Formula & Case & Functional & Remark & Binding energy versus interstitial F 6.3 Å into amorphous InGaZnO₄, positive if bound, p-type limit with EF at the a-InGaZnO₄ VBM [eV] \\
\hline
O vacancy with added F near the amorphous Al₂O₃/amorphous InGaZnO₄ interface & a-InGaZnO₄ side of interface 2, d = 0.7 Å & hybrid DFT (HSE06) & one site in one model; a lower structure may be missing; not checked against measurements & 2.30 \\